Calculated properties

| formula | case | method | remark | result |
|---|---|---|---|---|
| Zr at the bcc Mo Σ17 (530)[001] symmetric tilt grain boundary | 1 solute atom per 0.87 nm² | DFT-r2SCAN | not checked against measurements | free-surface segregation energy from a substitutional site in bulk Mo (negative if bound) (solute at its most stable site on either fracture surface) -1.27 eV |
| Al-segregated Mo(001)/TiN(001) coincidence interface | Γ = 1/0.79 atoms/nm², 8:9 interface supercell, twisted by 45°, TiN lattice strained -0.7% and -0.7% | DFT-r2SCAN | not checked against measurements; an idealized interface, with no sites tried inside the TiN | free-surface segregation energy from a substitutional site in bulk Mo (negative if bound) (solute on the TiN fracture surface) 1.65 eV |